DFT results

## interstitial S impurity in the subsurface of Ir(211) (stepped), 1.4 × 10¹⁴ S atoms/cm², most stable position down to a depth of 2.15 Å
rev-vdW-DF2 results
remark: a host atom moved far off its site
max. host atom displacement: 1.29 angstrom
host deformation energy: 3.90 eV

## subsurface interstitial O under the Si-terminated C49-TiSi2(021) surface, axes a < c < b, the most weakly bound atom of an adsorbed layer of 9.8 O atoms/nm² (8 per cell), with the others left on the surface, most stable site 2.37 to 4.73 Å deep
rev-vdW-DF2 results
remark: the real surface would probably be partly covered by its own adatoms; the layer reconstructs the surface, and other reconstructions may be lower; a whole plane shifted sideways, so it may depend on the slab's size
maximum displacement d_max of any host atom in response to all O in the supercell: 1.01 angstrom
host-lattice strain energy per cell due to all O atoms: 5.12 eV

## transition state for O penetration into the Si-terminated PtSi(011) surface, b < a < c, 1.3 × 10¹⁴ cm⁻² O, connecting the most stable on-surface and ≤2.37 Å subsurface sites
rev-vdW-DF2 results
remark: the saddle leads to a state with a displaced host atom
max. host atom displacement: 1.04 angstrom
host deformation energy: 2.76 eV